Calculated properties

r2SCAN+rVV10 run on NiCN2 (R-3m), -3% isotropic strain within the (0001) plane finished: total magnetic moment per atom = 0.00 Bohr magnetons per atom
PBEsol run on Hf4AsSnN2 (P-6m2) finished: near-Fermi-level density of states (DOS, window half-width ≈ 0.2 eV) = 0.289 states/eV per atom, arithmetic mean of the Voigt and Reuss shear moduli = 96.01 GPa, Hill-averaged Young's modulus = 243.5 GPa, c11 = 272.1 GPa, c12 = 113.0 GPa, c13 = 126.0 GPa
HSE06 run on Pb2CuO2F2 (I4/mmm), using the Ba2CuO2F2 cell parameters finished: near-Fermi-level density of states (DOS, window half-width ≈ 0.2 eV) = 0.101 states/eV per atom
PBEsol run on TiSi2C3 (P6_3mc) finished: effective mass of electrons = 1.26 m₀
HSE06 run on BaCa3O4 (Cmmm) finished: calculated density = 4.246 g cm⁻³, ⟨dNN⟩ = 2.456 Å, unit-cell edge length a = 7.111 Å, unit cell dimension b = 10.03 Å, c-axis lattice parameter = 3.528 Å, mean bond length between the Ca site and its 6 nearest neighbours = 2.474 Å
BEEF-vdW run on Ti3Zn (I4/mmm) (remark: without LO-TO splitting) finished: highest Γ-point phonon frequency = 270 cm⁻¹
HSE06 run on MgHf3C4 (Pm-3m) finished: frequency of the lowest Γ-point optical mode (negative values denote imaginary frequencies) = 123.0 cm⁻¹
LDA run on HfZrS3Te (Cm), +0.75% isotropic strain within the (100) plane finished: computed energy gap = 0.00 eV
PBEsol+DMFT run on Re2CoSn3 (Cmmm), using the Mn2CoSn3 cell parameters finished: maximum long-time d-shell magnetic moment in the paramagnetic phase = 0.617 Bohr magnetons, largest unscreened (instantaneous) d-shell local moment = 1.500 Bohr magnetons, effective mass enhancement = 1.504
r2SCAN run on YSeO3F (P2_1/m), +0.75% [100] uniaxial strain (remark: without LO-TO splitting) finished: highest Γ-point phonon frequency = 866 cm⁻¹
r2SCAN run on TaMoRu2Au2 (Amm2) finished: calculated density = 15.07 g cm⁻³, ⟨dNN⟩ = 2.665 Å, Ta–neighbour distance averaged over the 14 closest atoms = 2.930 Å, Mo–neighbour distance averaged over the 14 closest atoms = 2.932 Å
PBEsol run on CuInBi (P63mc) finished: volume per atom = 23.2 A^3/atom
HISS run on Ca2Cu3Si (R-3m), using the Ca2Ir3Si cell parameters finished: computed energy gap = 0.00 eV
TPSSh run on KSc2FeO6 (R-3), on the lattice of KLa2FeO6 finished: total magnetic moment per atom = 0.30 Bohr magnetons per atom
PET-OMat-S (machine-learned potential) run on Ti3Co2Ni3 (P-62m) (remark: without LO-TO splitting) finished: highest Γ-point phonon frequency = 266 cm⁻¹
PBEsol run on Ba4SeTe3 (Cmmm), +0.8% isotropic strain within the (001) plane (remark: without LO-TO splitting) finished: highest Γ-point phonon frequency = 121 cm⁻¹